HSE06 + SOC predicts that an In0.125Al0.25Ga0.625N/InAlN (In content 25%) heterostructure grown on GaN(10−10) (remark: this method failed a lab check: barrier for holes) has a hole barrier from the first layer into the second of 0.196 eV.

HSE06 + SOC gives a Ge/AlAs heterostructure grown on Ge(110) a hole barrier from the first layer into the second of 1.26 eV, a calculated first layer's gap of 0.716 eV and a calculated second layer's gap of 1.97 eV. In the lab, the interface of Ge with AlAs shows a valence band offset of 0.95 eV (in size, amorphous Ge deposited on AlAs(110), photoemission).

HSE06 + SOC predicts that a Ge/In0.375Ga0.625As0.875P0.125 heterostructure grown on GaAs(110) has a hole barrier from the first layer into the second of 0.433 eV, a calculated first layer's gap of 0.711 eV and a calculated second layer's gap of 1.00 eV.

a dielectric-dependent hybrid + SOC gives a K0.5Na0.5TaO3/PbSnO3 heterostructure grown on Ba0.5Pb0.5TiO3(001) a hole barrier from the first layer into the second of -0.604 eV, a calculated first layer's gap of 3.91 eV and a calculated second layer's gap of 3.21 eV.

HSE06 + SOC predicts that a ZnO/MgZnO (Mg content 18.75%) heterostructure grown on ZnO(0001) (remark: this method failed a lab check: barrier for holes) has a hole barrier from the first layer into the second of 0.141 eV.

HSE06 + SOC predicts that Al0.1875Ga0.8125N/In0.125Al0.875N on AlN(0001) (remark: this method failed a lab check: barrier for holes) has a hole barrier from the first layer into the second of 0.404 eV.

a dielectric-dependent hybrid + SOC predicts that a Ba0.5Sr0.5TiO3/K0.5Ag0.5TaO3 heterostructure grown on K0.5Ag0.5TaO3(001) has a hole barrier from the first layer into the second of 0.126 eV, a calculated first layer's gap of 3.28 eV and a calculated second layer's gap of 3.58 eV.

a dielectric-dependent hybrid + SOC predicts that a SrHfO3/Ba0.5Pb0.5Hf0.75Ti0.25O3 heterostructure grown on YInO3(001) has a hole barrier from the first layer into the second of -1.04 eV, a calculated first layer's gap of 6.31 eV and a calculated second layer's gap of 3.69 eV.

HSE06 + SOC gives an In0.9375Ga0.0625As0.9375Sb0.0625/In0.625Al0.0625Ga0.3125As0.75Sb0.25 heterostructure grown on InAs(001) a hole barrier from the first layer into the second of -0.164 eV and a calculated first layer's gap of 0.202 eV.

a dielectric-dependent hybrid + SOC gives a β-AlIn0.5Ga0.5O3/β-AlGaO3 heterostructure grown on β-Ga2O3(001) (remark: this method failed a lab check: barrier for holes) a hole barrier from the first layer into the second of 0.172 eV.

HSE06 + SOC gives an Al0.125Ga0.875As0.375Sb0.625/Al0.125Ga0.875As0.5Sb0.5 heterostructure grown on InP(001) a hole barrier from the first layer into the second of 0.157 eV and a calculated first layer's gap of 0.828 eV.

HSE06 + SOC gives a GaPSb (Sb content 37.5%)/GaAs heterostructure grown on GaP0.625Sb0.375(110) a hole barrier from the first layer into the second of 0.202 eV and a calculated second layer's gap of 1.19 eV.

HSE06 + SOC gives a Ge/Si0.53125Ge0.34375Sn0.125 heterostructure grown on Ge(001) a hole barrier from the first layer into the second of 0.236 eV and a calculated first layer's gap of 0.716 eV.

a dielectric-dependent hybrid + SOC predicts that a SrZr0.5Sn0.5O3/KTaO3 heterostructure grown on SrZr0.5Sn0.5O3(001) has a hole barrier from the first layer into the second of -0.666 eV, a calculated first layer's gap of 6.70 eV and a calculated second layer's gap of 3.59 eV.

a dielectric-dependent hybrid + SOC gives SrSnO3/PbZrO3 on SrSnO3(001) a hole barrier from the first layer into the second of -1.43 eV, a calculated first layer's gap of 4.28 eV and a calculated second layer's gap of 3.39 eV.

HSE06 + SOC predicts that Al0.5Ga0.5N/Al0.625Ga0.375N on AlN(0001) (remark: this method failed a lab check: barrier for holes) has a hole barrier from the first layer into the second of 0.155 eV.

a dielectric-dependent hybrid + SOC gives a β-AlGaO3/β-(Al0.375Ga0.625)2O3 heterostructure grown on β-Ga2O3(010) (remark: this method failed a lab check: barrier for holes) a hole barrier from the first layer into the second of -0.0168 eV.

a dielectric-dependent hybrid + SOC predicts that BaZrO3/Ba0.5Ca0.5Zr0.25Hf0.75O3 on BaZrO3(001) has a hole barrier from the first layer into the second of 0.217 eV, a calculated first layer's gap of 5.16 eV and a calculated second layer's gap of 5.89 eV.

HSE06 + SOC gives a ZnO/MgZnO (Mg content 6.25%) heterostructure grown on ZnO(10−10) (remark: this method failed a lab check: barrier for holes) a hole barrier from the first layer into the second of 0.0517 eV.

a dielectric-dependent hybrid + SOC predicts that a PbHfO3/PbHf0.75Sn0.25O3 heterostructure grown on PbHfO3(001) has a hole barrier from the first layer into the second of 0.0924 eV, a calculated first layer's gap of 3.48 eV and a calculated second layer's gap of 3.49 eV.

HSE06 + SOC predicts that In0.3125Ga0.6875As0.3125Sb0.6875/In0.0625Ga0.9375As0.125Sb0.875 on InAs(001) has a hole barrier from the first layer into the second of -0.0758 eV and a calculated second layer's gap of 0.449 eV.

a dielectric-dependent hybrid + SOC gives a KNbO3/K0.5Na0.5SbO3 heterostructure grown on K0.5Na0.5SbO3(001) a hole barrier from the first layer into the second of 0.581 eV, a calculated first layer's gap of 2.99 eV and a calculated second layer's gap of 2.58 eV.

a dielectric-dependent hybrid + SOC gives SrTiO3/Ba0.5Ca0.5TiO3 on Ba0.5Ca0.5TiO3(001) a hole barrier from the first layer into the second of 0.0452 eV, a calculated first layer's gap of 3.45 eV and a calculated second layer's gap of 3.39 eV.

a dielectric-dependent hybrid + SOC gives a CaHfO3/LaGa0.25Sc0.75O3 heterostructure grown on SrTiO3(001) a hole barrier from the first layer into the second of -0.463 eV, a calculated first layer's gap of 6.71 eV and a calculated second layer's gap of 6.41 eV.

a dielectric-dependent hybrid + SOC gives a β-(Al0.125Ga0.875)2O3/β-Al0.75In0.5Ga0.75O3 heterostructure grown on β-(Al0.125Ga0.875)2O3(001) (remark: this method failed a lab check: barrier for holes) a hole barrier from the first layer into the second of -0.141 eV.

a dielectric-dependent hybrid + SOC gives a K0.5Na0.5TaO3/BiScO3 heterostructure grown on BiScO3(001) a hole barrier from the first layer into the second of -0.771 eV, a calculated first layer's gap of 3.78 eV and a calculated second layer's gap of 3.49 eV.

HSE06 + SOC gives a Ge/In0.625Al0.25Ga0.125P heterostructure grown on Ge(110) a hole barrier from the first layer into the second of 1.11 eV, a calculated first layer's gap of 0.716 eV and a calculated second layer's gap of 2.09 eV.

a dielectric-dependent hybrid + SOC gives a β-Al0.75In0.25GaO3/β-AlIn0.5Ga0.5O3 heterostructure grown on β-AlIn0.5Ga0.5O3(010) (remark: this method failed a lab check: barrier for holes) a hole barrier from the first layer into the second of 0.109 eV.

HSE06 + SOC predicts that Al0.1875Ga0.8125N/Al0.6875Ga0.3125N on Al0.1875Ga0.8125N(10−10) (remark: this method failed a lab check: barrier for holes) has a hole barrier from the first layer into the second of 0.275 eV.

HSE06 + SOC gives a ZnTe/AlSb heterostructure grown on AlSb(110) a hole barrier from the first layer into the second of -0.376 eV, a calculated first layer's gap of 1.84 eV and a calculated second layer's gap of 1.54 eV.

HSE06 + SOC predicts that an InP/MgSSe (Se content 37.5%) heterostructure grown on InP(110) has a hole barrier from the first layer into the second of 1.45 eV, a calculated first layer's gap of 1.38 eV and a calculated second layer's gap of 3.58 eV.

a dielectric-dependent hybrid + SOC gives a BaSnO3/Ba0.5Sr0.5HfO3 heterostructure grown on BaSnO3(001) a hole barrier from the first layer into the second of -0.0721 eV, a calculated first layer's gap of 3.03 eV and a calculated second layer's gap of 6.00 eV.